Computed values

Compound  Symmetry  System  Theory  Remark  Result
hydrogen-covered GaN(0001)  -  reaction NH2(g) + H* → NH3(g) (abstraction by a radical) at a surface Ga atom, 75% H coverage of the top-layer atoms, lateral cell area 1.05 nm²  HSE06-D3(BJ)//r2SCAN+rVV10  not checked against measurements  E$_{ads}$ of the unreacted molecule (negative = bound) -1.67 eV; reaction energy ΔE, separated reactants → separated products -1.28 eV; reaction energy from separated reactants to adsorbed products, before desorption -3.25 eV; product desorption energy 1.97 eV
sapphire (aluminium oxide)  -  interstitial O, charge -1, spin 1/2, about C2 symmetry, nucleus: O with 3 Al at 1.84 to 1.99 Å and 1 O at 1.86 Å, part of the defect and with the most spin, mean of 2 alike  r2SCAN on HSE06 geometries  this charge is never the stable one; in a test radical the isotropic part was over 25% off the all-electron value  ¹⁷O A$_{iso}$ -84.7 MHz; A$_{dip}$(¹⁷O) (A∥ = A$_{iso}$ + 2A_dip) -82.6 MHz
InP (indium(III) phosphide)  -  Ag at the In position, q = -2, n$_{def}$ = 1 × 10²⁰ cm⁻³, no scattering by free carriers  PBEsol (partly with r2SCAN force constants) + T-matrix and Boltzmann transport  the same calculation in r2SCAN missed its lab check on dopants that give free carriers; the change in the bonds probably reaches beyond the atoms calculated  average phonon-defect relaxation rate 1/τ at 0.5 THz, mass mismatch only 0.00022 ns⁻¹; average phonon-defect relaxation rate 1/τ at 1 THz, mass mismatch only 0.0055 ns⁻¹; average phonon-defect relaxation rate 1/τ at 1.5 THz, mass mismatch only 0.080 ns⁻¹; average phonon-defect relaxation rate 1/τ at 2 THz, mass mismatch only 0.47 ns⁻¹; average phonon-defect relaxation rate 1/τ at 3 THz, mass mismatch only 0.067 ns⁻¹
a free-standing (011) film of 8 cation layers cut from polar orthorhombic (Pca21) HfO2  -  polar axis c, with 1 × (O replaced by N on the positive face and O replaced by F on the negative face) per 37 Å² cell  r2SCAN+rVV10  not checked against measurements; the k-mesh can miss a band edge  ionization energy (IE) of the surface toward which the polarization points 5.90 eV; E$_{vac}$ − E$_{VBM}$ at the negative polar surface 6.08 eV; electron affinity E$_{vac}$ − E$_C$ on the side with positive bound polarization charge 1.84 eV; E$_{vac}$ − E$_{CBM}$ at the negative polar face 2.02 eV; calculated VBM–CBM gap (counting any surface states) 4.06 eV
N vacancy in a TiN(111)–a-HfO$_2$–TiN(111) sandwich containing 5.2 surplus O atoms per nm²  -  N = 8.6×10¹³ cm⁻², inside the electrode at 3.6 Å from interface 1, first shell of 6 Ti  LAK  one site in one model; not checked against measurements  defect formation energy, E$_F$ set by the metal electrode, μ from the total energy of the N$_2$ molecule 2.93 eV
rhombohedral AgLi$_2$Ge  R$\bar{3}$m, no. 166  r²SCAN geometry  r2SCAN  -  v$_F$ (Fermi-surface average) 9.34 ×10⁵ m/s
dissociation of adsorbed CHC to adsorbed CH and C on the Al termination of γ-TiAl(110)  -  -  optB88-vdW//rev-vdW-DF2  not checked against measurements  reaction energy for separately adsorbed reactants and products -0.20 eV
*Mo(NH$_2$)Cl$_4$ + *H → *Mo(NH$_2$)Cl$_3$ + *HCl over Mo/N-terminated β-phase Mo$_2$N(001)  -  -  harmonic transition-state theory on RPBE//rev-vdW-DF2  only an estimate, as no saddle converged  base-10 logarithm of the per-site forward rate constant in s⁻¹ at 200 °C and unit coverages -3.9; base-10 logarithm of the per-site forward rate constant in s⁻¹ at 300 °C and unit coverages -0.8; base-10 logarithm of the per-site forward rate constant in s⁻¹ at 400 °C and unit coverages 1.4; log10 of the reverse rate coefficient in s⁻¹ per surface site at 300 °C, for unit coverages of the reacting species 9.2
InAs (indium(III) arsenide)  -  F at the As position, neutral, F relaxed off-center, resembling a vacancy-interstitial pair  r2SCAN  the host's gap nearly or wholly closes in this functional; rough, as a distortion around the defect is nearly unstable  on-site spring constant k$_{min}$ of fluorine in the most compliant direction 0.9 eV/Å²; on-site IFC of F (intermediate axis) 1.8 eV/Å²; on-site IFC of F (stiffest axis) 7.7 eV/Å²
aqueous cleavage of the Si-O bond of Si(CH=CH2)(OH)2-OSiH3 (a cluster model of a low-k film or a silane's monolayer) by OH⁻  -  extra explicit waters: 3, etchant: 1 M, mechanism: associative  ωB97M-V/C-PCM//B3LYP-D4  this method missed its lab check  free energy of activation ΔG$_{act}$ (25 °C, max. rise from reactants or any prior minimum) 50.5 kJ mol⁻¹; common logarithm of the transition-state theory (TST) rate per bond per second in 1 molar etchant at 25 °C 3.9
amorphous MoO$_3$ with an OH density of 4.1 nm⁻², as a model of native Mo oxide  -  (cyclopentadienyl)tris(dimethylamido)hafnium adsorbed, 10 Pa gas pressure, 1.46 nm² cell  transition-state theory on optB88-vdW//r2SCAN+rVV10  not checked against measurements; an electron probably moves on adsorption; its electronic state is in doubt; one patch of a glass that a learned potential made  log10(equilibrium coverage) of the molecularly adsorbed species at 250 °C, as a fraction of sites and with reactions neglected -4.6
Cu-doped ferromagnetic Ni(111) (one Ni site substituted, 2.0 Å below the surface)  -  -  RPBE on rescaled rev-vdW-DF2 geometries  the same calculation in rev-vdW-DF2 missed its lab check on pure metals  E$_f$(Cu_Ni) vs. solid Cu and FM bulk Ni 0.16 eV; solute segregation energy (zero at the corresponding site 4.0 Å deep, negative where this site is more stable) -0.04 eV
methylated amorphous SiO$_2$ with 2.8 Si-CH$_3$/nm² and 1.4 OH/nm² (model of SiOCH)  -  reaction Ru(chd)(CO)3 → Ru(chd)(CO)2* + CO (Ru(chd)(CO)3 = tricarbonyl(1,3-cyclohexadiene)ruthenium) at a full inhibitor layer of acetic acid (bound by AcOH + OH* → C2H3O2* + H2O; 0.7 per nm²), 10 Pa gas pressure, 1.45 nm² cell  transition-state theory on r2SCAN+rVV10  not checked against measurements; one patch of a glass that a learned potential made; the slab may have a lower form; with estimated vibrations  E$_a$,des of the gaseous product at 250 °C (Arrhenius) 0.20 eV; log₁₀ of the Arrhenius prefactor for desorption of the gaseous reaction product, in s⁻¹, at 250 °C 14.7; log10 of the desorption rate constant of the gaseous product in s⁻¹ at 250 °C 12.7
monoclinic As$_2$Se$_3$ (arsenic(III) selenide)  C2/m, no. 12  Cu at the As position, Wyckoff letter i, multiplicity 4, bonded to 6 Se, mean bond length 2.68 Å  r2SCAN+rVV10 with HSE06 band edges  a charge may not be stable; a further charge may be stable; this method missed its lab check  maximum stable charge state 2 e
Si (elemental silicon)  -  Cl at a substitutional site, charge +2, spin 1/2, about C2v symmetry, nucleus: Si with 3 Si at 2.31 to 2.32 Å, with the most spin, mean of 2 alike  r2SCAN on HSE06 geometries  the isotropic part lacks core polarization  Si-29 contact hyperfine constant -81.9 MHz; anisotropic part b of the silicon-29 hyperfine interaction (where A∥ = a + 2b) -30.2 MHz
isolated Cu adatom on Mo(110) whose top layer contains Pd at a fraction of 1/4  -  -  r2SCAN+rVV10  this method missed its lab check on metal adatoms; the added element's arrangement is assumed  ΔE$_{ads}$ from the free atom (negative = exothermic) -3.739 eV
GaN:Be (P6₃mc) with [Be] = 9.2×10²⁰ cm⁻³ (2.08% of Ga sites)  -  regularly spaced neutral dopants, constrained to the pristine r2SCAN cell, no SO coupling  LAK on r2SCAN geometries  the same calculation in HSE06 missed its lab check  calculated Δ(E$_C$ − E$_V$) on doping for the host-like band edges 0.002 eV
CH$_4$ on Co(0001)  -  -  rev-vdW-DF2  -  ΔE$_{ZPE}$,ads 0.02 eV; Bader net charge Q$_{ads}$ -0.02 e; work-function difference between the surface with and without the adsorbate, one adsorbate per 0.85 nm² -0.11 eV; largest harmonic frequency of the adsorbed species 3051 cm^-1
tetragonal (P42/nmc) Hf0.5Zr0.5O2 with Al on 6.25% of the cation sites, Ge on 3.12% of the cation sites and compensating vacancies on 1.56% of the O sites  -  stress-free, one quasi-random Zr15Hf14Al2GeO63 cell  r2SCAN+rVV10  the tetragonal cell is distorted, and is tetragonal only on average  effective coordination number of Al 4.1; mean bond distance of Al to its bonded neighbours 1.798 Å; effective coordination number of Hf 6.5; mean bond distance of Hf to its bonded neighbours 2.128 Å; effective coordination number of Zr 6.6; mean bond distance of Zr to its bonded neighbours 2.144 Å
Ge (germanium)  -  O at a substitutional site, neutral, O relaxed off-center  r2SCAN  -  interatomic distance from O to each of its 2 nearest Ge among the neighbours of O and of its original site 1.86 Å; d(O–Ge) for the 3rd–4th closest Ge atoms among the neighbours of O and of its original site 2.93 Å
nickel cluster containing 4 atoms, supported on rhodium(111)  -  non-reacted adsorption configuration  r2SCAN+rVV10  this method missed its lab check; the slab's magnetism may be an artefact  energy of the heaped or upright form less the flat-lying form 0.74 eV
bare W(110) surface relative to amorphous SiO$_2$ with 4.1 OH nm⁻²  -  initial uptake of HfI4 after the inhibitor (dimethylamino)trimethylsilane (100 Pa; a layer with a one-molecule gap in each cell wherever it stays), at 10 Pa precursor  transition-state theory on r2SCAN+rVV10 (no better than guessing on published processes)  this method missed its lab check on sticking probabilities; first steps on ideal surfaces, not a film's selectivity; one patch of a glass that a learned potential made; the reference surface relaxed to a lower form; the slab has a lower form; this approach missed its lab check on selectivity; uptake on SiO2 may be too high; uptake on W(110) may be too high  log10 of the uptake rate ratio of W(110) to SiO$_2$ at 150 °C 4.3; log10 of the uptake rate ratio of W(110) to SiO$_2$ at 250 °C 4.5
aqueous-phase Si-H cleavage reaction between HF and the Si(GeH$_3$)$_2$(SiH$_3$)-H cluster representing SiGe  -  extra explicit waters: 3, etchant: 1 M, mechanism: associative  ωB97M-V/SMD//B3LYP-D4  this method missed its lab check; the change with temperature is unreliable  free energy of activation ΔG$_{act}$ (80 °C, max. rise from reactants or any prior minimum) 98.4 kJ mol⁻¹; common logarithm of the transition-state theory (TST) rate per bond per second in 1 molar etchant at 80 °C -1.7
Si–N bond cleavage in the silicon nitride cluster model Si(NH$_2$)$_3$-NHSiH$_3$ by HF with H$_3$PO$_4$ in aqueous solution  -  explicit solvation by 3 extra waters, 1 molar etchant in preassociated form, associative channel  PBE0-D3(BJ)/SMD//B3LYP-D4  this method missed its lab check  G(TS5) − G(separated reactants) for H transfer at 25 °C -114.5 kJ mol⁻¹; Gibbs free energy of the fifth intermediate (adduct) relative to the separated reactants at 25 °C -123.8 kJ mol⁻¹; relative free energy of TS6 (Si-N scission, 25 °C, isolated reactants = 0) -80.4 kJ mol⁻¹; relative Gibbs energy of the post-reaction complex (25 °C, separated reactants as zero) -129.9 kJ mol⁻¹